Ni2LuGe2 in I4/mmm was studied in mBEEF, where its formation energy per atom equals -0.70 eV/atom.
Ni3Cr in Pmmm was studied in GGA-PBEsol, where its bulk modulus B equals 245 GPa.
B2 PdAl in Pm-3m (-0.5% uniaxial strain along [111]) was studied in HISS, where its DOS near E_F (about ±0.2 eV) equals 0.243 states/eV per atom, its average electron speed at the Fermi level equals 13.44 10⁵ m/s, its E_strained − E_unstrained equals 0.184 meV atom⁻¹ and its applied uniaxial stress (σ > 0 for tension) equals -0.851 GPa.
Within PET-OMAD-S (machine-learned potential), ScAgSeS in R3m is found to have a min. optical phonon freq. at Γ (imag. as negative) of 44.09 1/cm.
CO2 in P42/mnm (at 0.5 GPa) was studied in HSE06+D3, where its c-axis length equals 4.744 Å, its D_calc equals 1.703 g/cm^3, its avg. NN distance r_NN equals 1.162 Å, its minimum first-shell coordination distance d_min of O equals 1.162 Å, its distance from oxygen to the furthest atom in its first coordination sphere equals 1.162 Å and its volumetric strain equals -5.664 %. Experiment gives CO2 (solid, Pa-3) at ambient pressure a density of 1.56 g/cm³ (solid).
In3Se4 in R-3m was studied in DFT-LDA (remark: doubtful: it includes the strain energy of another functional's geometry), where its formation energy per atom equals -0.54 eV/atom.
Within MACE-MPA-0 (machine-learned potential), CdAg4Sc5 in P4/mmm is found to have a mean atomic volume of 20.8 Å³ per atom.
W2S3Se in P3m1 was studied in HSE06+D3(BJ), where its theoretical lowest direct bandgap equals 1.811 eV.
Within MACE-MPA-0 (machine-learned potential), AgYSSe in P21 (at 2 GPa) is found to have a mean atomic volume of 22.7 Å³ per atom.
Within DFT-LDA, SnAgPd in P4/nmm (remark: doubtful: it includes the strain energy of another functional's geometry) is found to have a formation energy per atom of -0.25 eV/atom.
Within PET-OMat-S (machine-learned potential), InCu4Mg in F-43m is found to have a formation energy per atom of -0.12 eV/atom.
Within HSE, Cd3Zn3Se5Te in P3m1 is found to have a lowest photon energy hν with α ≥ 10 μm⁻¹ of 3.330 eV, a reflectance (589 nm) of 21.53 %, a refractive index at a wavelength of 589 nm of 2.724, an extinction coefficient at 589 nm of 0.129, a refractive index at a wavelength of 193 nm of 2.232 and an extinction coefficient at 193 nm of 1.728.
Within r²SCAN, SnAlFe in I4mm is found to have a DOS near E_F (about ±0.2 eV) of 0.168 states/eV per atom, an average electron speed at the Fermi level of 6.657 10⁵ m/s, a spin polarization near the Fermi level of 93.86 % and a maximum site-projected spin moment of 1.396 Bohr magnetons.
Within PET-MAD-S 1.6+D3(BJ) (machine-learned potential), C12H4F4Cl2Se2 in P-1 is found to have a mean atomic volume of 13.4 Å³ per atom.
Within mBEEF, PtAuNiGa in P4/nmm (remark: doubtful: it includes the strain energy of another functional's geometry) is found to have a formation energy per atom of -0.33 eV/atom.
Within optPBE-vdW, Ni6Ti7 in R-3m is found to have a formation energy per atom of -0.37 eV/atom.
Within GGA-PBEsol, Ti2VNbO8 in C222 is found to have a mean atomic volume of 11.6 Å³ per atom.
Within MS-PBEl, Ru2SrBaO6 in Imm2 (+1.5% uniaxial strain along [001]) is found to have a DOS near E_F (about ±0.2 eV) of 0.246 states/eV per atom, a spin polarization near the Fermi level of -89.02 % and a maximum site-projected spin moment of 1.377 Bohr magnetons.
Within r²SCAN, AlWO4 in Cmmm (+1.5% uniaxial strain along [010], other dimensions held) is found to have an avg. NN distance r_NN of 1.908 Å, a minimum first-shell coordination distance d_min of Al of 1.892 Å and a distance from aluminum to the furthest atom in its first coordination sphere of 1.933 Å.
Within GGA-PBEsol, ZnAuNi2 in P4/mmm (at 7.5 GPa) is found to have a mean atomic volume of 12.2 Å³ per atom.
Within r²SCAN, Mo3Ru5 in P4/mmm is found to have a mean atomic volume of 14.7 Å³ per atom.
SnAg2CaS4 in I222 was studied in GGA-PBEsol, where its mean atomic volume equals 22.5 Å³ per atom.
Within BEEF-vdW, SnAlAgTe4 in I-4 is found to have an electron effective mass m* of 0.41 m₀.
LuGeSi in Cmcm (on the lattice of YGeSi) was studied in GGA-PBEsol, where its avg. NN distance r_NN equals 2.682 Å and its ⟨d_NN⟩ (Lu site, 10-fold coordination) equals 2.996 Å.